Computed values

Calculations on L11 NiCu with DFT (LDA) yield a density of states within about 0.2 eV of the Fermi level of 0.834 states/eV per atom and a mean Fermi velocity of 3.534 10⁵ m/s.